When Hf10VSb5 (space group I422) is calculated with r2SCAN meta-GGA, the d_NN(Hf–Hf) is 2.78 angstrom, the minimum vanadium–antimony bond distance d_min is 2.78 angstrom, the minimum hafnium–vanadium bond distance d_min is 2.86 angstrom and the minimum hafnium–antimony bond distance d_min is 2.90 angstrom. When the barium calcium selenide Ba2CaSe3 (space group Fddd) is calculated with r2SCAN+rVV10, the minimum calcium–selenium bond distance d_min is 3.05 angstrom and the minimum barium–selenium bond distance d_min is 3.20 angstrom. When FeNi2Au intermetallic (space group I4/mmm) is calculated with r2SCAN meta-GGA, the minimum iron–nickel bond distance d_min is 2.59 angstrom and the minimum nickel–gold bond distance d_min is 2.59 angstrom. We ran r2SCAN meta-GGA on IrIn2 intermetallic (space group I4/mcm) and found that its minimum iridium–indium bond distance d_min is 2.78 angstrom. When Bi2 La6 N1 O1 (space group Fm-3m) is calculated with r2SCAN+rVV10, the minimum lanthanum–nitrogen bond distance d_min is 2.52 angstrom, the minimum lanthanum–oxygen bond distance d_min is 2.55 angstrom and the minimum lanthanum–bismuth bond distance d_min is 3.58 angstrom. We ran r2SCAN+rVV10 on the indium gallium bromide In6Ga3Br14 (space group P3) and found that its minimum gallium–bromine bond distance d_min is 2.33 angstrom and its minimum indium–bromine bond distance d_min is 3.10 angstrom. When Mn7 O24 P6 (space group P-1) is calculated with r2SCAN+U, the minimum phosphorus–oxygen bond distance d_min is 1.50 angstrom and the minimum manganese–oxygen bond distance d_min is 1.83 angstrom. When the rubidium neptunium bromide Rb3NpBr6 (space group P21/c) is calculated with r2SCAN+U, the minimum neptunium–bromine bond distance d_min is 2.91 angstrom and the minimum rubidium–bromine bond distance d_min is 3.36 angstrom.